[PBEsol] Cd4ZnSTe4 (space group R3m): theoretical direct gap Eg,dir = 0.300 eV
[SevenNet-l3i5 (machine-learned potential)] CaPd6Bi (space group Cmmm), Cmmm order: bulk elastic modulus = 115 GPa